- atomic chlorine occupying a subsurface interstice of aluminum/ruthenium-terminated RuAl(110), 1.3 Cl atoms/nm², most stable site 2.15 to 4.3 Å deep: rev-vdW-DF2 (remark: metastable, as a structure with a displaced host atom lies lower) lowest of three vibrational eigenfrequencies with only the Cl atom free to move 257 cm^-1, ν_mid(Cl) (middle of 3 modes, fixed host) 320 cm^-1, wavenumber ν̃ of the highest of three localised chlorine vibrations in a static lattice 425 cm^-1
- Cl/Rh(110), 1.6 Cl atoms/nm², most stable site: rev-vdW-DF2 lowest of three vibrational eigenfrequencies with only the Cl atom free to move 60 cm^-1, ν_mid(Cl) (middle of 3 modes, fixed host) 156 cm^-1, wavenumber ν̃ of the highest of three localised chlorine vibrations in a static lattice 247 cm^-1